Simulation summary

crystal  space group  case  theory  remark  average electron effective mass [m0]
K3RbSeTe  R3m, rhombohedral  -  mBEEF  -  0.36
MgAlBF8  Cm, monoclinic  -  rVV10  -  0.61
Be2Zn3S2Se3  R3m  -  r²SCAN  -  0.22
CsRb2InI6  R3, rhombohedral  -  r2SCAN+D3(BJ)  -  0.86
BiPS2I2  Pm  -  PBEsol+D3  -  0.27
SrMg2Hf2O7  I4/mmm, tetragonal  -  GGA-PBEsol  -  0.51
SrIrO6I  P312, trigonal  -  r2SCAN+rVV10  -  1.11
TeSeO4  C2221  -  AM05  doubtful  2.06
Sr2ZnO3  Pnma, orthorhombic  -  GGA-PBEsol  -  0.32
Mg2SeTe  R-3m  -  WC  -  0.24
LaBiO2S  P21/m, monoclinic  -  r²SCAN  -  0.89
CdGaSbSe  R3m  -  MS-PBEl  doubtful: the gap is so narrow that the bands may be inverted  0.03
Mg2ZnCd3S2Se4  P1, triclinic  -  r²SCAN  -  0.18
K4CdAs2  R-3m, rhombohedral  at 4 GPa  GGA-PBEsol  -  0.25
BaCd2O3  P-3m1, trigonal  -  HLE16  -  0.34
ZnInGaS4  I-4  -  GGA-PBEsol  -  0.19
AgAuIn2Se4  I-4, tetragonal  -  HISS  -  0.08
Sr2PBr  I41/amd, tetragonal  -  optB88-vdW  -  0.21
Pb5SSeTe3  R3m, rhombohedral  -  r²SCAN  -  0.39
MgGa2SiSb4  I-42m, tetragonal  -  r2SCAN+D3(BJ)-ATM  doubtful  0.06
SrGaTaO5  C2/c, monoclinic  -  r²SCAN  -  0.75
CdSnO3  R3c, rhombohedral  -  LDA  -  0.15
Mg3SSeTe  Imm2  -  MVS  -  0.32
AgCuZnSiTe3Se  P1  -  r²SCAN  doubtful  0.12